bare (110)-oriented molybdenum surface, Cl atom (bonded to 3 Mo of the surface; one of 3 alike) of reacted SiMeCl3 (split into CH3Si (on Mo) and 3 × Cl (on Mo)), 0.89 nm⁻² coverage / RPBE ΔSCF on r²SCAN+rVV10 geometries (remark: its lab check passed, but had no case like this; other products may be lower) / core-level Cl 2p3/2 binding energy (from the Fermi level, calibrated to one measured line): 199.50 eV
amorphous gallium zinc oxide with an atomic Ga:Zn ratio of 5:1, O atom (bonded to 2 Ga and 2 Zn; 3.36 Å from the defect) at interstitial H (charge -1; as a hydroxyl; nearest metals Ga at 2.4 Å, Ga at 2.6 Å, Zn at 2.6 Å, Ga at 2.7 Å and Zn at 2.9 Å) / r²SCAN (remark: such values missed their lab check; a learned potential made the glass; metals trap two of the electrons; includes a lasting rearrangement of the glass; the sign means little, as η is near 1) / quadrupole coupling C_Q of ¹⁷O: -2.91 MHz / field-gradient asymmetry η: 0.90
bare (111)-oriented aluminum surface, ordered monolayer of the thiol C12H23F3S (R-SH → RS* + ½ H2, R = 12,12,12-trifluorododecyl), packing density 4.84 molecules/nm², 1 per supercell / optB88-vdW on rev-vdW-DF2 geometries (remark: this kind of calculation missed its lab check; such changes were mostly too negative; noisy by about 0.05 eV; a thicker slab binds a little more weakly) / change in work function on coating: 0.68 eV
amorphous phase of MgSiO3, reaction Si-O + HCl → Si-Cl + H-O of one molecule with one Si-O bond, in the product, for one typical 1.6 Å Si–O bond, with the attacked Si bonded to 4 O and the leaving O to 1 Si and 2 Mg at 103° and 137° to the bond / r²SCAN+rVV10 (remark: a learned potential made the glass; other bonds change too; the molecule splits at another bond first) / Bader charge of the attacked Si: 3.16 e / Bader charge of the leaving O: -1.45 e / Bader charge of the molecule's Cl: -0.82 e / Bader charge of the transferred H: 0.62 e